Computed values

HSE06 predicts that the (10-10) surface of Y3PdAl3Si2 (space group P-62m) (11.8 Å film) has a work function of 2.88 eV.

HSE06 gives tetragonal PbMg4Ba4Ge3 (space group I4mm, No. 107) an energy of formation of -0.60 eV per atom.

DD-PBE0 gives a neutral vacancy on the Cd sublattice in tetragonal Zn2HgCdS4 (space group I-4, No. 82) (32-atom supercell) (remark: doubtful: the moment doesn't fit the electron count, so bands are partly filled on this k-mesh) a computed widest gap near the Fermi level of 1.529 eV, a computed gap between filled and empty levels of 0.000 eV, a net spin moment of the cell of 0.754 μB and a largest spin moment on one atom of 0.135 μB.

r2SCAN predicts that tetragonal RuO2 (space group P42/mnm, No. 136) has a lattice constant a of 4.479 Å and a lattice constant c of 3.108 Å. Experimentally, it has a = 4.49, c = 3.106 Å.

HSE06 gives the neutral Na self-interstitial in rhombohedral InNa3Cl6 (space group R-3, No. 148) (30-atom supercell) a computed widest gap near the Fermi level of 3.151 eV, a computed gap between filled and empty levels of 1.000 eV, a net spin moment of the cell of 0.987 μB and a largest spin moment on one atom of 0.460 μB.

HSE06 gives a Pb-on-Sn substitution in tetragonal SnCuPd2 (space group P4/mmm, No. 123) (25% Pb doping) a density of states within about 0.4 eV of the Fermi level of 0.313 states/eV per atom.

SCAN0 predicts that Se substituting for S (site 2 of 3) in ZrS2 (space group C2/m) (16.7% Se) has a computed widest gap near the Fermi level of 2.480 eV and a computed gap between filled and empty levels of 2.480 eV. In experiments on undoped ZrS2 (P-3m1), the band gap is 1.82 eV.

HSE06 gives a (11-20)-oriented trigonal Zn2BeSeTe2 surface (space group P3m1, No. 156) (film thickness 6.1 Å) a computed smallest direct gap of 2.729 eV.

HSE06 gives a sheet of ZrI2 a computed widest gap near the Fermi level of 0.866 eV and a computed gap between filled and empty levels of 0.866 eV.

PBEsol gives a Te-on-P substitution in tetragonal Pt5TiP (space group P4/mmm, No. 123) (1 in every 4 substituted) a density of states within about 0.4 eV of the Fermi level of 0.678 states/eV per atom.

LDA predicts that a neutral vacancy on the Pd sublattice in rhombohedral AlPdSr2 (space group R3m, No. 160) (28-atom supercell) has a density of states within about 0.4 eV of the Fermi level of 0.786 states/eV per atom.

r2SCAN predicts that a neutral vacancy on the Cu sublattice (site 1 of 5) in orthorhombic Cu10ZrSc (space group Pmmm, No. 47) (24-atom supercell) has a mean outward shift of the defect site's first shell of neighbours of -0.087 Å and a largest shift of a host atom of 0.148 Å.